Calculated properties

Calculations on the reaction O-H* + O-GeMe3* → (O)2GeMe2* + CH4 (later ligand exchange; following O-H* + GeMe4 → O-GeMe3* + CH4; the grafted Ge is bonded to one O of the surface) on OH-covered a-SiO₂ with 4.1 OH sites per nm² (calculated in a cell of 1.45 square nanometers) with HSE06-D3(BJ)//r2SCAN+rVV10 with a CCSD(T) cluster correction (remark: not checked against measurements; one patch of a glass that a learned potential made) yield a reaction energy ΔE with the products at infinite separation of -0.21 eV, a ΔEr to the adsorbed state, before desorption of -0.33 eV and an energy required to desorb the gaseous product of 0.12 eV. With r2SCAN, we obtain for antipolar Pbca HfO₂ co-doped with 6.25% Y and 6.25% Gd on the cation sublattice and charge-compensated by 3.12% vacancies on the O sublattice (zero stress, one Hf₂₈Y₂Gd₂O₆₂ special quasirandom structure (SQS)) (remark: not checked against measurements) a short lattice constant of the pseudocubic cell of 5.070 Å, an intermediate pseudocubic lattice constant of 5.127 Å and a longest edge of the pseudocubic cell of 5.234 Å. Calculations on a magnesium–zinc defect pair (Mg_Ga–Zn_Ga) in wurtzite gallium nitride (total spin moment of 1 μB in the -1 charge state and 0 μB in the -2 charge state) with HISS + one-dimensional multiphonon theory with HSE06 coupling (remark: the pair isn't bound at some charges; from an extrapolated curve; other routes probably dominate; such values missed their lab check badly, and real capture can be far faster) yield a direct non-radiative multiphonon capture cross-section for holes at room temperature, defect initially in charge state -2 of 6.2e-15 cm². Calculations on Al substituting for In, with F added, near the a-HfO₂/a-In₂O₃ interface (z = 3.0 Å into amorphous In₂O₃, with z = 0 at interface 1) with HISS (remark: one site in one model; not checked against measurements) yield a binding energy of F relative to a free F atom (positive if bound), charge state +1 before and after binding of 4.03 eV, a binding energy of F relative to a free F atom (positive if bound), charge state 0 before and after binding of 2.92 eV, a F binding energy with EF at the valence band edge of a-In₂O₃ (free-atom reference, positive = bound) of 1.30 eV and a F binding energy with EF at midgap of a-In₂O₃ (free-atom reference, positive = bound) of 2.78 eV. Calculations on the etch step (*Si)2SiCl2 + Br(g) → (*Si)SiBrCl2 + *Si• (Br• breaking the Si-Si back bond; once the site has reacted with 1 Cl2) on Si(100)-(2×1) passivated with one Cl per dimer atom (two per dimer) (simulation cell with a 1.18 nm² cross-section parallel to the surface) with r2SCAN+rVV10 (remark: not checked against measurements; includes the strain of a crowded layer; without the halogen atom's spin-orbit coupling) yield an energy of adsorption before the reaction step (negative if bound) of -0.29 eV. With rev-vdW-DF2, we obtain for the reaction H₂* → 2 H* on Si-terminated tetragonal WSi₂(112) precovered with 7.2 F per nm² (1.24 nm² of surface per periodic cell) (remark: not checked against measurements; the surface itself rearranges; may include a further rebuilding of the surface) a surface reaction energy ΔE, each adsorbate in its own cell of -0.50 eV. With ωB97M-V/SMD//B3LYP-D4, we obtain for the intermediate of Si-Ge bond cleavage by water with NH₃ as assisting agent in the SiGe cluster model SiH(GeH₃)₂-GeH₃, aqueous phase (3 further explicit waters, etchant at 1 mol/L, direct path with no adduct; at this point: with the bond broken and a new group on the center) a partial charge on the central Si from IAO population analysis of 0.74 e, an intrinsic atomic orbital (IAO) charge of the departing germanium of -0.37 e and a new-bond Si–O Wiberg index of 0.75. Calculations on the 15 O atoms (those within 4 Å of the defect) at an O vacancy holding one H (charge -1; as H on metal; the missing O was bonded to 2 Ga and 1 Zn; nearest metals Ga at 1.5 Å, Ga at 1.7 Å, Zn at 2.3 Å, Ga at 3.2 Å and Ga at 3.3 Å) in amorphous mixed oxide of indium, gallium and zinc in the atomic proportions 1:3:2 with r2SCAN (remark: not checked against measurements; a learned potential made the glass; metals trap two of the electrons, and in HSE06 such forms are almost never as stable as charge +1; without the cell's charged background, about 0.2 eV higher per unit of positive charge) yield a mean O 1s ΔBE (initial state, same atoms, defective minus defect-free) of -0.08 eV. With HSE06, we obtain for a niobium atom occupying an aluminum lattice site (Nb_Al) in corundum (aluminum oxide) (charge 0, spin 1, about C3 symmetry, nucleus: Al with 6 O at 1.82 to 1.99 Å, 3.24 Å from the atom with the most spin, mean of 3 alike) (remark: the isotropic part lacks core polarization) an aluminum-27 A-tensor principal value closest to zero of 7.01 MHz, an aluminum-27 A-tensor principal value ranked second by magnitude of 7.45 MHz and a largest-magnitude principal value of the ²⁷Al hyperfine tensor of 9.24 MHz. Calculations on an O atom (bonded to 2 Si at 1.61 to 1.62 Å with an angle of 153°; 2.5 Å from the defect's centre; 4.9 Å into the amorphous SiO2 from the other interface) at an O vacancy (charge 0; 5.5 Å into the amorphous SiO2 from the interface) in a stack of SiO₂ film on the Si(110) substrate with HSE06 ΔSCF (remark: atoms' shifts narrowly missed their lab check; one small model of the interface) yield a core-level shift (CLS) of O 1s from its mean binding energy inside the pristine (defect-free) amorphous SiO₂ of -0.10 eV. Calculations on the reaction SiH2I2* → SiHI2* + H* on Ni/Si-terminated NiSi(111) precovered with 2.6 PF3 per nm² (1.16 nm² cell) with harmonic transition-state theory on optB88-vdW//rev-vdW-DF2 (remark: the same calculation in rev-vdW-DF2 missed its lab check on clean surfaces' barriers; it may split as it lands; the barrier may be too high, as the path starts above the reactants' lowest state; the layer rearranges into a higher form than its reference, and a lower one may exist) yield a log10(kf/s⁻¹) at 200 °C of 5.9, a log10(kf/s⁻¹) at 300 °C of 7.0 and a log10(kf/s⁻¹) at 400 °C of 7.7. Calculations on In migration by the vacancy mechanism in TaB2 in P6/mmm (on Ta's site, paired with a vacancy of Ta) with r2SCAN yield a net Bader charge of the In atom in the transition state of 0.89 e, a local magnetic moment on In in the transition state of 0.01 μ_B, a relaxation volume at the saddle point of 9.0 Å^3, a shortest In–B separation in the transition-state geometry of 2.32 Å and a shortest In–Ta separation in the transition-state geometry of 2.57 Å. Calculations on an In atom (bonded to 6 O at 2.10 to 2.45 Å) in amorphous In-Ga oxide (In:Ga = 1:1) (defect-free, quenched sample 5) with r2SCAN (remark: such values missed their lab check, which had only other elements; a learned potential made the glass; the sign means little, as η is near 1) yield a ¹¹⁵In quadrupolar coupling constant C_Q of -201 MHz and an EFG asymmetry parameter η of 0.97. Calculations on chlorine at an interstitial site (Clᵢ) in TiAlN₂ in I4₁/amd (secondary low-energy Cl kick-out site at N, 3 Al, 3 Ti and 5 N nearest neighbours, off-site N relaxation, 0.10 Å from the nearest ideal N site) with r2SCAN (remark: rough, from a coarse k-mesh) yield an Ω_rel of 22.2 Å^3. Calculations on TiH₃I + SiH₄ → TiH₄ + SiH₃I (gas-phase ligand exchange) with r2SCAN-D4//ωB97X-D3(BJ) (remark: not checked against measurements) yield a ΔH of reaction at 298 K of 131.3 kJ/mol. Calculations on a surface Hf atom (bonded to 6 O, and to As of the adsorbate; 1.1 Å below the adsorbate-free surface's top heavy atom) beside intact adsorbed AsH3 on bare (-111) surface of monoclinic HfO₂ (0.76 nm⁻² coverage) with PBEsol ΔSCF on r2SCAN+rVV10 geometries (remark: its lab check passed, but had no case like this; its calibration, in a metal, may not carry over; less sure for a transition metal in a compound) yield a Hf 4f7/2 binding energy (referenced to the vacuum level of the adsorbate-free surface, calibrated to one measured line) of 21.42 eV. With r2SCAN, we obtain for diffusion of arsenic in bulk rhodium (remark: this method missed its lab check) a migration barrier of the As_Rh–V_Rh complex of 1.32 eV. Calculations on 4H-SiC (P63mc) with Cd on 2.78% of the C sites (1.3×10²¹ cm⁻³) (periodic array of neutral dopants, site beside 4 Si (hexagonal), at the undoped r2SCAN lattice, site symmetry 3m, no spin-orbit coupling) with LAK on r2SCAN geometries (remark: not checked against measurements; another form is close in energy, and other methods may prefer it) yield a total spin moment per impurity of 0.21 μ_B, a Cd magnetic moment of 0.04 μ_B and a moment carried by the atoms neighbouring cadmium of 0.05 μ_B. Calculations on an In atom (bonded to 5 O; 3.51 Å from the defect) at an O vacancy (charge 0; the missing O was bonded to 4 Zn; nearest metals Zn at 1.2 Å, Zn at 1.5 Å, Zn at 2.6 Å, Zn at 3.0 Å and Zn at 3.0 Å) in amorphous InZnO_x (In/Zn = 1/3) with HSE06 on r2SCAN geometries (remark: such values missed their lab check, which had only other elements; a learned potential made the glass; it may ionize in a larger cell; includes a lasting rearrangement of the glass) yield a ¹¹⁵In quadrupolar coupling constant C_Q of -106 MHz. With HSE06, we obtain for an N vacancy with added 2 H near the interface of pseudomorphic Al0.25Ga0.75N on GaN(0001) (1.0 Å into the Al0.25Ga0.75N from interface 1, the Ga face, (0001), of GaN against Al0.25Ga0.75N) (remark: one site in one model) a net spin magnetic moment in charge state +3 of 0.00 μ_B. With TASK, we obtain for extra O atom at an interstitial site near the amorphous Al₂O₃/amorphous InGa₃Zn₂O₈ interface (0.8 Å past interface 1 into the amorphous InGa₃Zn₂O₈, for q = +1 bound to 1 O + 1 Zn, for q = -2 bound to 1 Al + 1 Ga + 1 Zn) (remark: one site in one model; a metastable level in HSE06; includes a wider rearrangement of the stack; the defect moves or rebonds away from this site; its depth differs with its charge; the same calculation in HSE06 missed its lab check) a (0/-1) charge transition level above the a-InGa₃Zn₂O₈ VBM of 1.51 eV. Calculations on an O atom (bonded to 3 In and 1 Zn; 3.00 Å from the defect) at interstitial H (charge -1; as a hydroxyl; nearest metals Zn at 2.4 Å, Zn at 2.5 Å, Ga at 2.9 Å, Ga at 3.2 Å and In at 3.3 Å) in amorphous mixed oxide of indium, gallium and zinc in the atomic proportions 3:1:2 with r2SCAN (remark: such values missed their lab check; a learned potential made the glass; it may ionize in a larger cell; metals trap two of the electrons, and in HSE06 such forms are almost never as stable as charge +1; includes a lasting rearrangement of the glass) yield a ¹⁷O quadrupole coupling C_Q (eQV_zz/h) of -2.61 MHz and an EFG asymmetry parameter η of 0.48. With r2SCAN+rVV10 on rev-vdW-DF2 geometries, we obtain for an ordered monolayer of the thiol C11H24OS (R-SH → RS* + ½ H2, R = 11-hydroxyundecyl) on pristine (111) facet of Ag (packing density 5.56 molecules/nm², 2 per supercell) (remark: this kind of calculation missed its lab check; without the metal adatoms that real thiolates bind; such changes were mostly too negative) a work-function modification Δϕ due to the coating of 0.48 eV. With r2SCAN+rVV10//rev-vdW-DF2, we obtain for the reaction Ir(cod)(Cp)* → Ir(cyclo[CCH2CH2CHCHCH2CH2CH])(Cp)* + H* on Ir(211) precovered with 7.7 CO per nm² (1.82 nm² cell, cod: 1,5-cyclooctadiene) (remark: the same calculation in rev-vdW-DF2 missed its lab check on clean surfaces' barriers) an activation barrier relative to the adsorbed reactant of 0.63 eV. Calculations on the surface reaction SiH₂I₂* → SiH₂I* + I* on silicon-terminated C54-TiSi₂(111) precovered with 5.9 iodine atoms/nm² (1.36 nm² of surface per periodic cell) with harmonic transition-state theory on rev-vdW-DF2 (remark: this method missed its lab check on clean surfaces' barriers; the layer has a lower arrangement that the search missed; the surface itself rearranges) yield a log10(kf/s⁻¹) at 200 °C of -1.7, a log10(kf/s⁻¹) at 300 °C of 0.7, a log10(kf/s⁻¹) at 400 °C of 2.4 and a base-10 logarithm of the reaction probability per incident gas molecule at 300 °C, if not blocked by the layer of -12.0. With r2SCAN+rVV10, we obtain for lone scandium atom on a free-standing one-layer InSe membrane with one missing Se atom in the top face (remark: this method missed its lab check) an ETS − E_free atom for penetration through the sheet of -2.91 eV, a transition-state energy of through-layer migration, bulk scandium as reference of 1.29 eV and an ETS for penetration vs. adatom on the pristine sheet of 0.27 eV. With RPBE, we obtain for rhenium cluster containing 5 atoms, supported on molybdenum(110) (unreacted adsorbed state) (remark: the same calculation in r2SCAN+rVV10 missed its lab check) an energy of the heaped or upright form relative to the flat-lying form of 0.73 eV. Calculations on a hafnium–hydrogen defect pair (Hf_Zr–Hᵢ) in monoclinic zirconium dioxide (charge -1, atom: Zr with 1 H at 2.00 Å and 7 O at 2.07 to 2.36 Å, 2.0 Å from the defect) with r2SCAN ΔSCF (remark: such values missed their lab check, which had only other elements) yield an EB(Zr 3d) − EB(Zr 3d, perfect crystal) of -0.53 eV, an initial-state Zr 3d binding-energy shift with respect to the pristine crystal of -0.36 eV and a screening contribution to the Zr 3d binding-energy shift with respect to the pristine crystal of -0.17 eV. Calculations on the reaction SiHCl3(g) → SiHCl2* + Cl* (dissociative adsorption; SiHCl2 goes to the P atom and Cl to the Si atom) at the two atoms of one dimer (bare Si and bare P) on otherwise H-covered Si(001)-2×1 (2.36 nm² cell) with transition-state theory on rev-vdW-DF2//r2SCAN+rVV10 (remark: r2SCAN+rVV10 missed its lab check on barriers) yield a common logarithm of the rate constant in s⁻¹ for the adsorbed reactant to cross the barrier at 800 °C of 9.0 and a common logarithm of the rate constant in s⁻¹ for the adsorbed reactant to cross the barrier at 1000 °C of 9.4. Calculations on an O atom (bonded to 4 In at 2.07 to 2.25 Å) in amorphous In-Ga oxide (In:Ga = 3:1) (defect-free, quenched sample 6) with HSE06 on r2SCAN geometries (remark: such values missed their lab check; a learned potential made the glass) yield a ¹⁷O quadrupole coupling C_Q (eQV_zz/h) of 2.95 MHz. With r2SCAN, we obtain for ZnSe (F-43m) with a substitutional bromine concentration of 1.4×10²¹ cm⁻³ (6.25% of the selenium sublattice) (periodic dopant array, charge state q = 0, cell fixed to the undoped r2SCAN lattice, local symmetry -43m) (remark: not checked against measurements) an average Br nearest-neighbor distance of 2.668 Å, a Br off-center displacement of 0.00 Å and an avg. NN bond length of the replaced host atom (undoped) of 2.454 Å. Calculations on the reaction Co(iPr-dad)2(g) + 2 SiH3Cl(g) → CoSi2(s) + 2 iPr-dad(g) + 2 H2(g) + 2 HCl(g) (iPr-dad: 1,4-diisopropyl-1,4-diazabutadiene) with r2SCAN+rVV10//rev-vdW-DF2 (remark: this method missed its lab check, putting depositions too far uphill) yield an electronic contribution to the reaction energy of 0.90 eV, a reaction free energy ΔG(T = 200 °C, pi = 1 bar for each gas) of -1.16 eV, a reaction free energy ΔG(T = 300 °C, pi = 1 bar for each gas) of -1.56 eV and a reaction free energy ΔG(T = 400 °C, pi = 1 bar for each gas) of -1.96 eV.